First-principles data

LDA predicts that the neutral point defect V$_{Ca}$ in rhombohedral calcium metagermanate (R$\bar{3}$) (40-atom cell, from the pure elements) (remark: doubtful: it includes the strain energy of another functional's geometry) has an E$_f$ of 9.56 eV. mBEEF gives the neutral point defect V$_{Y}$ in trigonal ScYSb$_2$ (P$\bar{3}$m1) (36-atom cell, from the pure elements) (remark: doubtful: it includes the strain energy of another functional's geometry) an E$_f$ of 4.56 eV. HSE06 predicts that the neutral point defect H$_{i}$ in trigonal Ga$_2$Sc$_4$CN (P$\bar{3}$m1) (32-atom cell, from the pure elements) (remark: doubtful: it includes the strain energy of another functional's geometry) has an E$_f$ of -0.42 eV. r2SCAN predicts that the neutral point defect Sb$_{i}$ in monoclinic Ga$_4$AsSb$_3$ (Cm) (32-atom cell, from the pure elements) (remark: doubtful) has an E$_f$ of 3.60 eV. PET-OMAD-S (machine-learned potential) predicts that a neutral vanadium antisite on the aluminum site (14-fold site) in monoclinic Al$_3$V$_2$ (C2/m) (30-atom cell, V-rich) has an E$_f$ of 0.32 eV. r2SCAN gives a neutral Na-on-K antisite in KNaTa2O6 (Amm2) (40-atom cell, from the pure elements) an E$_f$ of 0.28 eV. vdW-DF3-opt1 predicts that the neutral point defect V$_{As}$ (site 1 of 3) in monoclinic Al$_5$InN$_3$As$_3$ (Cm) (36-atom cell, from the pure elements) (remark: doubtful: it includes the strain energy of another functional's geometry) has an E$_f$ of 1.46 eV. AM05 predicts that the neutral point defect B$_{i}$ in tetragonal Al$_9$Hf$_2$Sc (P4/mmm) (24-atom cell, from the pure elements) (remark: doubtful: it includes the strain energy of another functional's geometry) has an E$_f$ of 1.35 eV. r2SCAN+rVV10 gives a neutral Nb vacancy in NiNbO4 (I41md) (36-atom cell, from the pure elements) an E$_f$ of 15.62 eV. HSE06 gives the neutral point defect V$_{Ni}$ (10-fold site) in triclinic Ni$_3$Si$_4$ (P$\bar{1}$) (35-atom cell, Ni-rich) (remark: doubtful: it includes the strain energy of another functional's geometry) an E$_f$ of 1.81 eV. optPBE-vdW gives a V_Hf⁰ center (site 2 of 2) in Hf2WIrO8 (Cmm2) (relative to the pure elements, supercell of 24 atoms) (remark: doubtful: it includes the strain energy of another functional's geometry) an E$_f$ of 7.70 eV. r2SCAN+D3(BJ) predicts that a neutral Se-on-S antisite (site 2 of 4) in a sheet of Hf5S8Se2 (30-atom cell, from the pure elements) (remark: doubtful: it includes the strain energy of another functional's geometry) has an E$_f$ of 0.53 eV.